[GGA-PBEsol] SrAu2SnSe4 (I222), (010) surface, 11.8 Å film: ionization energy = 5.1 eV
[vdW-DF3-opt2] CaGeZn (P63/mmc), neutral Zn-on-Ge antisite, 24-atom cell, from the pure elements (remark: doubtful: it includes the strain energy of another functional's geometry): E_form = 1.1 eV
[PET-MAD-S 1.6 (machine-learned potential)] Mg3YLu2Ir2Au (Amm2): average volume per atom = 20 A^3/atom
[GGA-PBEsol] La3Sb2Sn (Immm): enthalpy of formation = -1.0 eV per atom
[r²SCAN] LaSiZn (P-6m2): mean density of states in a window of roughly ±0.2 eV centred on E_F = 0.678 states/eV per atom, average Fermi velocity = 3.387 10⁵ m/s
[PBEsol+D3] Ba5Bi2O2 (C2/m): m_e* = 0.15 m0
[SOGGA] AlCaZn3 (I4mm), In atom occupying a Zn lattice site (4-fold site), 1 in 15: mean density of states in a window of roughly ±0.4 eV centred on E_F = 0.406 states/eV per atom
[GGA-PBEsol] MgPtSn (P-62m), Al atom occupying a Pt lattice site (next to 3 Mg and 6 Sn), 1 in 9: mean density of states in a window of roughly ±0.4 eV centred on E_F = 0.339 states/eV per atom
[r2SCAN+SOC] HfTe (11-20) surface (P-6m2), 11.1 Å film: mean density of states in a window of roughly ±0.2 eV centred on E_F = 0.365 states/eV per atom
[LDA] Co3NRh (Pm-3m): mean density of states in a window of roughly ±0.4 eV centred on E_F = 1.427 states/eV per atom, spin polarization near the Fermi level = -38.32 %, largest atomic spin magnetic moment = 1.443 μB
[SevenNet-l3i5 (machine-learned potential)] Cs3CuRb2Sb2 (R-3m): enthalpy of formation = -0.3 eV per atom
[r²SCAN] Br4HgPb2 (1 1 0) surface (C2/m), 4.2 Å film: surface energy = 0.1 J m-2